At the detailed balance with unit sticking on RPBE//rev-vdW-DF2 level, CH2CCHCCH adsorbed on Mo(321) (remark: the same calculation in rev-vdW-DF2 missed its lab check on binding energies) shows a base-10 logarithm of the desorption rate constant in s⁻¹ at 200 °C of -27.7, a base-10 logarithm of the desorption rate constant in s⁻¹ at 300 °C of -19.4 and a base-10 logarithm of the desorption rate constant in s⁻¹ at 400 °C of -13.6.
According to DFT-r2SCAN, a Ga atom (with a share of the trapped electrons; neighbours O at 1.86, 1.91 and 1.92 Å; nearest metal Ga at 2.40 Å; 3.16 Å from the defect) at interstitial H (charge -1; as a hydroxyl; nearest metals Zn at 2.5 Å, Ga at 2.5 Å, Ga at 2.6 Å, Ga at 2.8 Å and Ga at 3.2 Å) in a-In–Ga–Zn–O with cation ratio In:Ga:Zn = 2:3:1 (remark: not checked against measurements; a learned potential made the glass; metals trap two of the electrons, and in HSE06 such forms are almost never as stable as charge +1; without the cell's charged background, about 0.2 eV higher per unit of positive charge; with the core hole its sign may differ) has an initial-state Ga 1s core-level binding energy shift relative to the Ga average in the defect-free film of -0.33 eV and an initial-state ΔBE(Ga 1s) vs. the same atom without the defect of -0.37 eV.